## clean (110) facet of W, reaction AlMe3 → AlMe2* + Me* (AlMe3 = trimethylaluminium) at a full inhibitor layer of acetic acid (bound by AcOH → C2H3O2* + ½ H2; 7.4 per nm²), 1.48 nm² supercell
optB88-vdW//r2SCAN+rVV10 results
remark: not checked against measurements; from a constrained structure, not a true saddle
energy of the transition state with respect to the separated reactants: 4.89 eV
activation energy Ea referenced to the adsorbed state: 6.13 eV

## amorphous SiO2 surface with an OH density of 4.1 nm⁻², reaction [C6H4N3]* + MoO2Cl2 → Cl* + [C6H4N3]MoO2Cl at a full inhibitor layer of benzotriazole (bound by benzotriazole + OH* → C6H4N3* + H2O; 2.1 per nm²), 1.45 nm² supercell
ωB97M-V//r2SCAN+rVV10 results
remark: not checked against measurements; an unconfirmed saddle; one patch of a glass that a learned potential made; the slab has a lower form
energy of the transition state with respect to the separated reactants: 0.20 eV
activation energy Ea referenced to the adsorbed state: 1.24 eV

## amorphous Al2O3 surface with an OH density of 7.2 nm⁻², reaction Mo(C6H6)2 → Mo(C6H6)* + C6H6 at a full inhibitor layer of (dimethylamino)trimethylsilane (bound by SiMe3(NMe2) + H* → SiC3H9* + C2H7N; 2.7 per nm²), less one molecule per cell,, 1.11 nm² supercell
optB88-vdW//r2SCAN+rVV10 results
remark: not checked against measurements; a structure isn't fully relaxed; from a constrained structure, not a true saddle; one patch of a glass that a learned potential made; the slab has a lower form; the true top may be higher
energy of the transition state with respect to the separated reactants: 0.27 eV
inhibitor-induced shift in transition-state energy (inhibited minus uninhibited surface, each at its best site): -0.36 eV

## amorphous HfO2 with 6.7 OH per nm², reaction O-H* + HfCp2Cl2 → O-Hf(C5H5)Cl2* + CpH (HfCp2Cl2 = dichlorobis(cyclopentadienyl)hafnium) at a full inhibitor layer of bis(dimethylamino)dimethylsilane (bound by SiMe2(NMe2)2 + H* → SiC4H12N* + C2H7N; 1.7 per nm²), 1.19 nm² cell
r2SCAN+rVV10 results
remark: not checked against measurements; from a constrained structure, not a true saddle; one patch of a glass that a learned potential made
energy of the transition state with respect to the separated reactants: 1.80 eV
activation energy Ea referenced to the adsorbed state: 2.46 eV
inhibitor-induced shift in transition-state energy (inhibited minus uninhibited surface, each at its best site): 2.50 eV

## (2×1) Si(100) with Cl on every dimer atom, one each, etch step (*Ge)2(*SiCl)SiCl + Cl(g) → (*Ge)2SiCl2 + *SiCl• (Cl• breaking the Si-Si dimer bond; Ge in place of two of the site's Si neighbours), 1.18 nm² surface cell
r2SCAN+rVV10 results
remark: this method missed its lab check on barriers; its electronic state is in doubt; other bonds change too; semilocal DFT tends to lower or remove radicals' barriers; the etchant has already bound at the start; the path was followed in a higher electronic state; the saddle may be that of another motion; without the halogen atom's spin-orbit coupling
ETS − E_separated reactants: -1.09 eV

## TiN (100), bare, reaction RuCp2 → C10H9Ru* + H* (by C-H scission, on the surface's metal atoms; RuCp2 = bis(cyclopentadienyl)ruthenium) at a full inhibitor layer of acetic acid (bound by AcOH → C2H3O2* + ½ H2; 5.6 per nm²), less one molecule per cell,, 1.78 nm² supercell
r2SCAN+rVV10 results
remark: not checked against measurements; from a constrained structure, not a true saddle
energy of the transition state with respect to the separated reactants: 0.49 eV
activation energy Ea referenced to the adsorbed state: 1.61 eV
inhibitor-induced shift in transition-state energy (inhibited minus uninhibited surface, each at its best site): -0.25 eV

## amorphous Si3N4 with 4.3 NH2 and 4.3 NH per nm², reaction N-H* + Ru(tmm)(CO)3 → N-Ru(CO)3(tmm·H)* (Ru(tmm)(CO)3 = tricarbonyl(trimethylenemethane)ruthenium) at a full inhibitor layer of butanal (bound by butanal → C4H8O*; 0.9 per nm²), 1.16 nm² cell
HSE06-D3(BJ)//r2SCAN+rVV10 results
remark: not checked against measurements; from a constrained structure, not a true saddle; its edge-sharing tetrahedra may be unusually reactive; one patch of a glass that a learned potential made; the slab has a lower form; the true top may be higher
energy of the transition state with respect to the separated reactants: 0.19 eV
activation energy Ea referenced to the adsorbed state: 1.01 eV
inhibitor-induced shift in transition-state energy (inhibited minus uninhibited surface, each at its best site): -0.16 eV

## hydrogenated amorphous silicon carbonitride (SiCN:H) with 39% H (modelled as Si36N22C28H54), reaction Si-N + H2O → Si-OH + H-N of one molecule with one Si-N bond, at one 1.75 Å bond picked for a low transition state, with the attacked Si bonded to 1 H and 3 N, and the leaving N to 3 Si at angles of 113° and 122° to the bond
r2SCAN on r2SCAN+rVV10 geometries results
remark: barely checked against measurements; the glass is a bond-switching model; probably about 0.2 eV too low, to judge by coupled cluster on molecules; the highest of 2 saddles
transition state energy ETS (referenced to the free gas and pristine glass): 0.68 eV
activation barrier ΔE‡ referenced to the molecule's most stable precursor state at the bond: 0.90 eV

## hydrogenated amorphous silicon carbonitride (a-SiCN:H, 21 at.% H, Si46N32C26H28 cell), reaction Si-H + HF → Si-F + H2 of one molecule with one Si-H bond, for a single site chosen for its low-energy product, bond length 1.48 Å, the Si under attack bound to 1 H and 3 N and the departing H to 1 Si
r2SCAN+rVV10 results
remark: barely checked against measurements; the glass is a bond-switching model; this glass's gap and easiest reactions may be those of defects; probably about 0.2 eV too low, to judge by coupled cluster on molecules
transition state energy ETS (referenced to the free gas and pristine glass): 1.18 eV
activation barrier ΔE‡ referenced to the molecule's most stable precursor state at the bond: 1.68 eV

## clean Si(001)-2×1, with one As atom in the nearest like top site that isn't bonded to the site, reaction PH3(g) → PH2* + H* (dissociative adsorption) at the two atoms of one dimer (bare Si and bare Si), 2.36 nm² cell
r2SCAN+rVV10 results
remark: this method missed its lab check on barriers
ETS − E(separated reactants): -0.56 eV
activation energy for the back reaction: 1.88 eV

## bare Ru(0001), reaction Ta(NtBu)(NMe2)3 → Ta(NtBu)(NMe2)2* + NMe2* (Ta(NtBu)(NMe2)3 = (tert-butylimido)tris(dimethylamido)tantalum) at a full inhibitor layer of aniline (bound by aniline → C6H6N* + ½ H2; 1.9 per nm²), less one molecule per cell,, 1.57 nm² cell
optB88-vdW//r2SCAN+rVV10 results
remark: not checked against measurements
energy of the transition state with respect to the separated reactants: -1.24 eV
activation energy Ea referenced to the adsorbed state: 1.06 eV
inhibitor-induced shift in transition-state energy (inhibited minus uninhibited surface, each at its best site): 1.70 eV
ΔE, separated reactants → adsorbed products: -1.60 eV

## clean (111) facet of Cu, reaction [C5H7O2]* + Hf(NEtMe)4 → NEtMe* + [C5H7O2]Hf(NEtMe)3* (Hf(NEtMe)4 = tetrakis(ethylmethylamido)hafnium) at a full inhibitor layer of acetylacetone (enol) (bound by Hacac → C5H7O2* + ½ H2; 2.7 per nm²), less one molecule per cell,, 1.48 nm² supercell
r2SCAN+rVV10 results
remark: not checked against measurements; from a constrained structure, not a true saddle
energy of the transition state with respect to the separated reactants: -1.04 eV
activation energy Ea referenced to the adsorbed state: 0.13 eV

## amorphous WO3 with 4.1 OH/nm² (model of the native oxide on W), reaction Ru(tmm)(CO)3 → Ru(tmm)(CO)2* + CO (Ru(tmm)(CO)3 = tricarbonyl(trimethylenemethane)ruthenium) at a full inhibitor layer of butylphosphonic acid (bound by BuPO3H2 + OH* → PC4H10O3* + H2O; 1.4 per nm²), 1.46 nm² supercell
optB88-vdW//r2SCAN+rVV10 results
remark: not checked against measurements; an unconfirmed saddle; one patch of a glass that a learned potential made
energy of the transition state with respect to the separated reactants: 0.72 eV
activation energy Ea referenced to the adsorbed state: 1.68 eV
inhibitor-induced shift in transition-state energy (inhibited minus uninhibited surface, each at its best site): -0.02 eV

## monoclinic ZrO2(-111), hydroxylated (4.5 bridging OH per nm²), reaction O-H* + Ru(EtCp)2 → O-Ru(EtCp)* + EtCpH (Ru(EtCp)2 = bis(ethylcyclopentadienyl)ruthenium) at a full inhibitor layer of bis(dimethylamino)dimethylsilane (bound by SiMe2(NMe2)2 + H* → SiC4H12N* + C2H7N; 2.3 per nm²), less one molecule per cell,, 1.33 nm² supercell
r2SCAN+rVV10 results
remark: not checked against measurements
energy of the transition state with respect to the separated reactants: 1.53 eV
activation energy Ea referenced to the adsorbed state: 2.71 eV
inhibitor-induced shift in transition-state energy (inhibited minus uninhibited surface, each at its best site): 0.75 eV
ΔE, separated reactants → adsorbed products: 0.66 eV
overall energy change of reaction from isolated reactants to isolated products: 0.85 eV

## amorphous Si28B24N54C8H10 cell representing SiBCN with 8 at.% H, reaction B-C + H2 → B-H + H-C of one molecule with one B-C bond, lowest identified by screening such bonds
r2SCAN on r2SCAN+rVV10 geometries results
remark: barely checked against measurements; the glass is a bond-switching model; this glass's gap and easiest reactions may be those of defects; probably about 0.2 eV too low, to judge by coupled cluster on molecules
transition state energy ETS (referenced to the free gas and pristine glass): 0.55 eV

## glassy Ta2O5, reaction Ta-O + HF → Ta-F + H-O of one molecule with one Ta-O bond, for one 2.06 Å Ta–O bond chosen for its low-energy transition state, attacked Ta coordinated by 5 O, leaving O by 2 Ta, Ta–O–Ta angle 139°
rev-vdW-DF2 on r2SCAN+rVV10 geometries results
remark: barely checked against measurements; a learned potential made the glass; probably about 0.2 eV too low, to judge by coupled cluster on molecules; the search is unsure in glasses with a metal; the attacked bond doesn't fully break
transition state energy ETS (referenced to the free gas and pristine glass): -0.24 eV